Computed values

[PBE0-D3(BJ) on r2SCAN+rVV10 geometries] hydrogenated amorphous silicon (a-Si:H) containing 10% hydrogen (H12Si108 supercell), reaction Si-Si + CH3OH → Si-OCH3 + H-Si of one molecule with one Si-Si bond, one typical bond, r = 2.36 Å, CN = 4 for the attacked Si and 4 for the leaving Si, all neighbors Si, leaving-atom angles to the bond 88°/102°/111° (remark: a learned potential made the glass; the highest of 3 saddles): calculated supercell bandgap at the Γ point in the transition state = 2.10 eV
[r2SCAN+rVV10] glassy Ga2O3, reaction Ga-O + H2 → Ga-H + H-O of one molecule with one Ga-O bond, single typical site: bond length 1.84 Å, Ga under attack with 5 O neighbors, departing O with 3 Ga neighbors and angles to the bond of 99° and 129° (remark: a learned potential made the glass): calculated Γ-point band gap of the cell before the molecule is introduced = 2.40 eV, calculated band gap E_g of the simulation cell (Γ point, pre-reactive complex) = 2.48 eV
[PBE0-D3(BJ) on r2SCAN+rVV10 geometries] glassy TeO2, reaction Te-O + H2O → Te-OH + H-O of one molecule with one Te-O bond, breaking one 2.13 Å bond, chosen for its low saddle-point energy, between an attacked Te with 4 O ligands and a leaving O linking 2 Te at an angle of 112° (remark: a learned potential made the glass; a higher saddle may lie on the way): calculated supercell bandgap at the Γ point in the transition state = 4.69 eV
[PBE0-D3(BJ) on r2SCAN+rVV10 geometries] amorphous GeSe2, reaction Se-Se + H2 → Se-H + H-Se of one molecule with one Se-Se bond, at one 2.31 Å bond picked for a low transition state and for a low product, with the attacked Se bonded to 1 Se and 1 Ge, and the leaving Se to 1 Se and 1 Ge at an angle of 100° to the bond (remark: a learned potential made the glass; the highest of 2 saddles; a higher saddle may lie on the way): calculated supercell bandgap at the Γ point in the transition state = 2.21 eV
[PBE0-D3(BJ) on r2SCAN+rVV10 geometries] glassy Na2Si2O5, reaction Na-O + HF → Na-F + H-O of one molecule with one Na-O bond, single Na–O bond (2.2 Å) chosen for low TS and product energies, attacked Na with 3 O neighbours, leaving O with 1 Si and 2 Na neighbours at angles of 87° and 145° to the bond (remark: a learned potential made the glass; the molecule falls apart with no barrier): calculated HOMO–LUMO gap of the product cell at Γ = 6.05 eV
[r2SCAN+rVV10] glassy Al3O3N, reaction Al-O + NH3 → Al-NH2 + H-O of one molecule with one Al-O bond, for a single 1.98 Å bond selected for its low transition-state energy, attacked Al coordinated by 4 O and 1 N, leaving O by 3 Al at 89° and 138° to that bond (remark: a learned potential made the glass): calculated Γ-point band gap of the cell before the molecule is introduced = 3.76 eV, calculated band gap E_g of the simulation cell (Γ point, pre-reactive complex) = 3.84 eV
[PBE0-D3(BJ) on r2SCAN+rVV10 geometries] glassy GeSe, reaction Ge-Ge + HCl → Ge-Cl + H-Ge of one molecule with one Ge-Ge bond, one selected 2.58 Å bond with a low TS, the attacked Ge bonded to 3 Se and 1 Ge, the leaving Ge bonded to 1 Se and 2 Ge at 93° and 97° to the bond (remark: a learned potential made the glass; the attacked bond doesn't fully break): calculated supercell bandgap at the Γ point in the transition state = 1.94 eV, calculated HOMO–LUMO gap of the product cell at Γ = 2.01 eV
[PBE0-D3(BJ) on r2SCAN+rVV10 geometries] amorphous silicon oxycarbide with 9% C and no H (modelled as Si42C10O64), reaction Si-C + HCl → Si-Cl + H-C of one molecule with one Si-C bond, at one 1.89 Å bond picked as typical, with the attacked Si bonded to 2 O and 2 C, and the leaving C to 4 Si at angles of 84°, 103° and 112° to the bond (remark: the glass is a bond-switching model): calculated Γ-point band gap of the cell before the molecule is introduced = 6.84 eV, calculated band gap E_g of the simulation cell (Γ point, pre-reactive complex) = 6.67 eV, calculated supercell bandgap at the Γ point in the transition state = 6.13 eV, calculated HOMO–LUMO gap of the product cell at Γ = 6.80 eV